First-principles data

* trigonal Ge$_3$Si$_2$C (#156): DFT (r2SCAN) lattice parameter along the a axis 3.717 Å, lattice constant c 9.177 Å
* rhombohedral TaVCrC$_2$ (#160), point defect $\mathrm{N_{C}}$ (next to 3 Ta and 3 V), 1 in 14: hybrid DFT (HSE06) DOS near E$_F$ (about ±0.4 eV) 0.524 states/eV per atom
* Sr$_2$BiF$_2$, (101) slab, about 8 Å thick (on the ordered crystal's own axes), with Cl for the outermost F: hybrid DFT (HSE06) calculated bandgap energy 0.0 eV
* SrAu2AgAl2 (P-3m1), (10-10) surface, 11.5 Å film: DFT (r2SCAN) DOS near E$_F$ (about ±0.2 eV) 0.490 states/eV per atom
* NbTi2SiC4 (P3m1): hybrid DFT (HSE06) DOS near E$_F$ (about ±0.2 eV) 0.410 states/eV per atom
* trigonal Hf$_2$Sn$_2$S$_3$Se$_5$ (#156), point defect $\mathrm{V_{Hf}}^{0}$ (next to 6 Se), 36-atom cell: CAM-B3LYP (remark: doubtful: the moment doesn't fit the electron count, so bands are partly filled on this k-mesh) calculated largest gap near E$_F$ 0.740 eV, calculated electronic gap between occupied and empty levels 0.000 eV, total magnetization of the cell 1.5 Bohr magnetons, largest atomic spin magnetic moment 0.254 Bohr magnetons
* Cd2Zn3S5 (Cm), (010) surface, 7.8 Å film: r2SCAN+D3(BJ) surface energy γ 0.6 J m⁻²
* Mn4Co8Zn3In (Pm-3m): MACE-MPA-0 (machine-learned potential) average volume per atom 12 A^3/atom
* tetragonal Zr$_4$Ru (#87): DFT-PBEsol average volume per atom 20 A^3/atom
* hexagonal ordered W$_{0.2}$Mo$_{0.8}$N (#187), point defect $\mathrm{V_{N}}^{0}$ (site 2 of 3), 40-atom cell: SOGGA DOS near E$_F$ (about ±0.4 eV) 0.514 states/eV per atom
* tetragonal Ga$_2$AlN$_3$ (#115), point defect $\mathrm{V_{N}}^{0}$ (site 2 of 3), 48-atom cell: r2SCAN+D4 (remark: doubtful: the moment doesn't fit the electron count, so bands are partly filled on this k-mesh) total magnetization of the cell 0.545 Bohr magnetons, largest atomic spin magnetic moment 0.049 Bohr magnetons
* tetragonal V$_2$NiCu (#123): MACE-MPA-0 (machine-learned potential) bulk modulus B 155 GPa
* Cs2HfCl4Br2 (C2/m), (010) surface, 14.7 Å film: PET-MAD-S 1.6 (machine-learned potential) surface energy γ 0.2 J m⁻²
* Ba2ScHfO6 (Fm-3m), neutral O vacancy, 30-atom cell, from the pure elements: DFT-PBEsol formation energy E$_f$ 0.5 eV
* trigonal HgSbP (#156), point defect $\mathrm{S_{Sb}}$, 1 in 9: PET-OMAD-S (machine-learned potential) substitution energy E$_{sub}$ 0.6 eV
* rhombohedral Mg$_3$Y$_4$Bi (#166): hybrid DFT (HSE06) DOS near E$_F$ (about ±0.2 eV) 0.573 states/eV per atom
* rhombohedral Sc$_2$PBi (#166), (11$\bar{2}$0) face, 7.6 Å film: PET-OMAD-S (machine-learned potential) surface energy γ 1.2 J m⁻²
* Ti4MoRu3 (P4/mmm), neutral Ru-on-Ti antisite (next to 4 Mo and 4 Ru), 32-atom cell, from the pure elements: DFT (r2SCAN) formation energy E$_f$ 0.8 eV
* monoclinic BaV$_2$O$_6$ (#14), (010) face, 7.9 Å film: DFT-PBEsol CBM depth below vacuum 4.0 eV
* monoclinic SnGe$_5$ (#11), (001) face, 10.1 Å film, hydrogen-capped: HISS calculated direct band gap 0.864 eV
* scotlandite (PbSO$_3$), (010) face, 10.6 Å film: HSE06@PBE ionization potential (IP) 6.9 eV
* tetragonal ScNbCo$_2$ (#123), (110) face, 6.4 Å film: DFT (r2SCAN) magnetic moment per atom 0.2 Bohr magnetons per atom
* tetragonal AuCu (#141), (101) face, 10.3 Å film: DFT (r2SCAN) DOS near E$_F$ (about ±0.2 eV) 0.293 states/eV per atom
* monoclinic Hf$_7$TaC$_6$N$_2$ (#8), point defect $\mathrm{V_{C}}^{0}$ (site 4 of 6), 48-atom cell: DFT-PBEsol DOS near E$_F$ (about ±0.4 eV) 0.198 states/eV per atom
* monoclinic Rb$_2$CdZn$_2$S$_4$ (#12): hybrid DFT (HSE06) lattice parameter along the a axis 15.85 Å, b-axis length 3.906 Å, lattice constant c 7.604 Å, volumetric mass density 4.032 g/cc, mean nearest-neighbour (NN) spacing 2.615 Å, angle β between the conventional lattice vectors a and c 108.4 degrees
* tetragonal HfTiSi (#129): rev-vdW-DF2 DOS near E$_F$ (about ±0.2 eV) 0.826 states/eV per atom
* tetragonal Ta$_2$AlO$_6$ (#136), (001) face, 17.9 Å film: DFT (r2SCAN) calculated direct band gap 1.216 eV
* tetragonal CdIn$_2$SnP$_4$ (#121): TASK electron effective mass m* 0.11 mₑ
* tetragonal SrAg$_2$Zn$_2$ (#129), (100) face, 8.9 Å film: HISS calculated bandgap energy 0.0 eV
* In3As2Sb (P63mc), Sn substituting for As (site 1 of 2), 1 in 12: mBEEF substitution energy E$_{sub}$ 1.2 eV
* tetragonal Sr$_4$RuFe$_3$O$_{12}$ (#123), point defect $\mathrm{Ru_{Fe}}^{0}$ (site 1 of 3), 40-atom cell, from the pure elements: optPBE-vdW (remark: doubtful: it includes the strain energy of another functional's geometry) formation energy E$_f$ 1.0 eV
* cubic AgAuSn (#216), (110) face, 13.6 Å film: hybrid DFT (HSE06) calculated bandgap energy 0.0 eV